DFT results

compound & space group & case & theory & remark & result \\
\hline
Ba$_2$AuIn$_3$Al$_4$ & P-4m2 & neutral Ba vacancy defect, 30 atoms per supercell & r²SCAN+D4 & - & D(E) averaged from about 0.4 eV below to about 0.4 eV above E$_F$ 0.380 states/eV per atom \\
double perovskite Sr$_2$ScSbO$_6$ & P2$_1$/c & (010) facet, 5.7-Å-thick slab & HSE06 & - & surface energy per unit area 1.2 J/m2 \\
WTi$_2$Al$_3$ & Amm2 & - & MS-PBEl & - & D(E) averaged from about 0.4 eV below to about 0.4 eV above E$_F$ 0.698 states/eV per atom \\
Cd2HgSe2Te & Cm & P substituting for Se (site 3 of 4), 1 in 12 & GGA-PBEsol & - & theoretical electronic gap between occupied and empty levels 0.000 eV \\
LiAs & P2$_1$/c & (010) facet, 10.5-Å-thick slab & GGA-PBEsol & - & electron work function 4.3 eV \\
Cd$_4$Hg$_3$Te$_7$ & P1 & neutral Cd-on-Hg antisite defect (site 3 of 3), pure-element reservoirs, 28-atom supercell & HSE06 & doubtful: it includes the strain energy of another functional's geometry & formation energy E$_f$ -0.6 eV \\
MgMn$_2$SnO$_6$ & R3 & - & HISS & - & theoretical electronic gap between occupied and empty levels 1.784 eV; largest local magnetic moment (spin contribution) 4.291 μ_B \\
Ba$_4$SSe$_3$ & R-3m & (11-20) facet, 9.2-Å-thick slab & LDA & - & electron affinity χ 1.6 eV \\
TiNiAg & I4mm & - & GGA-PBEsol & - & D(E) averaged from about 0.4 eV below to about 0.4 eV above E$_F$ 0.508 states/eV per atom \\
HfZrTa$_2$Te$_8$ & P-3m1 & neutral Ta vacancy defect, pure-element reservoirs, 36-atom supercell & TM & doubtful: it includes the strain energy of another functional's geometry & formation energy E$_f$ 1.8 eV \\
Ge9Si7 & Cm & In substituting for Ge (site 8 of 9), 1 in 18 & HSE06 & - & theoretical maximum bandgap in the neighbourhood of the Fermi energy 0.729 eV; theoretical electronic gap between occupied and empty levels 0.000 eV \\
La$_2$FeAlO$_6$ & I4/m & - & SOGGA11-X & not the ground state & theoretical electronic gap between occupied and empty levels 6.287 eV; largest local magnetic moment (spin contribution) 4.271 μ_B \\